DFT results

When a surface Cu atom (bonded to 9 Cu, and to C of the adsorbate; 0.1 Å above the adsorbate-free surface's top heavy atom; one of 3 alike) beside reacted CdMe2 (split into CH3Cd (on Cu) and CH3 (on Cu)) on bare Cu(111) (coverage 1.14 per nm²) is calculated with PBEsol ΔSCF on r²SCAN+rVV10 geometries (remark: its lab check passed, but had no case like this; other products may be lower), the Cu 2p3/2 binding energy (referenced to the Fermi level, calibrated to one measured line) is 932.65 eV and the ΔEB(Cu 2p3/2) relative to the substrate line is -0.16 eV.
When a surface Cu atom (bonded to H and O, and to Si of the adsorbate; 0.7 Å below the adsorbate-free surface's top heavy atom) beside reacted trisilylamine (split into H8NSi3 (on Cu and O) and H (on Cu)) on clean Cu₂O(111) surface (coverage 0.81 per nm²) is calculated with HSE06 ΔSCF on r²SCAN+rVV10 geometries (remark: its lab check passed, but had no case like this; another termination may be more stable; the surface is metastable, as it has a lower form; its calibration, in a metal, may not carry over; other products may be lower; less sure for a transition metal in a compound), the Cu 2p3/2 binding energy (referenced to the vacuum level of the adsorbate-free surface, calibrated to one measured line) is 938.16 eV.